Formula	Space group	Theory	Density of states N(E) averaged over approximately EF ± 0.2 eV [states/eV per atom]
Pt3CuAl2	P4/mmm, tetragonal	HSE06	0.224